* c-silicon, interstitial N, charge 0, spin 1/2, about Cs symmetry, nucleus: Si with 1 N at 1.73 Å and 3 Si at 2.29 to 2.65 Å, with the most spin: DD-PBE0 on HSE06 geometries site spin magnetisation (Voronoi-cell integration) 0.376 electrons
* 3C-gallium phosphide, Ga self-interstitial, charge 0, spin 1/2, about Cs symmetry, nucleus: Ga with 3 P at 2.38 to 2.62 Å and 4 Ga at 2.67 to 2.76 Å, part of the defect, 2.67 Å from the atom with the most spin: DD-PBE0 on HSE06 geometries (remark: this charge is never the stable one; the state is in doubt) site spin magnetisation (Voronoi-cell integration) 0.049 electrons
* 4H-SiC (space group P63mc), B on C's site next to B on C's site, 4H polytype, charge +1, spin 1/2, on the quasi-cubic site of C and the quasi-cubic site of C, about C1 symmetry, nucleus: Si with 2 C at 1.83 to 1.84 Å and 2 B at 1.97 to 1.98 Å, 1.98 Å from the atom with the most spin: r2SCAN on HSE06 geometries (remark: probably depends on the cell's size) site spin magnetisation (Voronoi-cell integration) 0.001 electrons
* baddeleyite-type hafnium oxide, C at the O position, charge +1, spin 1/2, on the O site with 3 Hf at a mean 2.08 Å, about C1 symmetry, nucleus: Hf with 7 O at 2.05 to 2.24 Å, 3.03 Å from the atom with the most spin: r2SCAN on HSE06 geometries site spin magnetisation (Voronoi-cell integration) 0.009 electrons
* corundum (alumina), C at the Al position paired with a missing Al atom, charge 0, spin 1, about C1 symmetry, nucleus: O with 4 Al at 1.85 to 2.07 Å, 2.45 Å from the atom with the most spin: r2SCAN on HSE06 geometries (remark: the ground state is unsure) site spin magnetisation (Voronoi-cell integration) 0.148 electrons
* sinoite (disilicon dinitride oxide), missing O atom, charge -1, spin 1/2, about C1 symmetry, nucleus: Si with 3 N at 1.79 to 1.84 Å and 1 Si at 2.38 Å, with the most spin: PBEsol on HSE06 geometries site spin magnetisation (Voronoi-cell integration) 0.260 electrons
* β-silicon nitride, interstitial H paired with interstitial O, charge 0, spin 1/2, about C1 symmetry, nucleus: Si with 4 N at 1.72 to 1.74 Å, 3.04 Å from the atom with the most spin: DD-PBE0 on HSE06 geometries (remark: this charge is never the stable one) site spin magnetisation (Voronoi-cell integration) 0.000 electrons
* m-zirconia, Zr self-interstitial, charge -1, spin 1/2, about C1 symmetry, nucleus: Zr with 7 O at 2.14 to 2.31 Å and 1 Zr at 2.67 Å, with the most spin: r2SCAN on HSE06 geometries site spin magnetisation (Voronoi-cell integration) 0.281 electrons
* HZO (space group Pc), Cu at the Hf position, polar orthorhombic phase, Hf and Zr in alternate (001) planes, charge +1, spin 2, about C1 symmetry, nucleus: Zr with 7 O at 2.04 to 2.30 Å, 3.62 Å from the atom with the most spin: r2SCAN on HSE06 geometries (remark: this charge is never the stable one; a lower, rearranged state exists) site spin magnetisation (Voronoi-cell integration) 0.004 electrons
* zincblende gallium arsenide, missing Ga atom, charge -1, spin 1, about C3v symmetry, nucleus: Ga with 4 As at 2.44 to 2.47 Å, 2.44 Å from the atom with the most spin, mean of 3 alike: HSE06 hybrid DFT (remark: probably depends on the cell's size) site spin magnetisation (Voronoi-cell integration) 0.009 electrons, atomic s spin population ρs (PAW sphere) -0.003 electrons, PAW-sphere p spin population of the atom 0.001 electrons, atomic d spin population ρd (PAW sphere) 0.006 electrons
* zincblende GeSi (space group F-43m), interstitial H, an ordered alloy, charge 0, spin 1/2, about C3v symmetry, nucleus: H with 1 Si at 1.58 Å, part of the defect, 4.33 Å from the atom with the most spin: r2SCAN on HSE06 geometries (remark: this charge is never the stable one; probably depends on the cell's size; sensitive to the k-mesh) site spin magnetisation (Voronoi-cell integration) 0.030 electrons
* HfSiO4 (space group I41/amd), vacancy of Hf, charge +1, spin 1/2, about C1 symmetry, nucleus: Hf with 8 O at 2.05 to 2.38 Å, 2.34 Å from the atom with the most spin: PBEsol on HSE06 geometries (remark: the state is in doubt) site spin magnetisation (Voronoi-cell integration) -0.009 electrons
* alpha-quartz SiO2 (space group P3221), As on Si's site next to N on O's site, charge -1, spin 1/2, about C1 symmetry, nucleus: Si with 4 O at 1.60 to 1.63 Å, 3.08 Å from the atom with the most spin: DD-PBE0 on HSE06 geometries (remark: this charge is never the stable one) site spin magnetisation (Voronoi-cell integration) 0.000 electrons
* diamond-cubic germanium, Ge self-interstitial, at the measured lattice, charge +1, spin 1/2, about Cs symmetry, nucleus: Ge with 4 Ge at 2.41 to 2.55 Å, part of the defect and with the most spin: PBEsol on HSE06 geometries (remark: this charge is never the stable one) site spin magnetisation (Voronoi-cell integration) 0.284 electrons